Computed values

Task: estimate the PET-MAD-S 1.6 (machine-learned potential) result for Co3NiSi8 [Pm-3m] (+2.4% uniaxial strain along [001]).
Answer: mean atomic volume 12.6 A^3/atom

Q: What does GGA-PBE give for a 2D form of PtS6TiZr?
A: The theoretical minimum vertical band gap is 1.207 eV.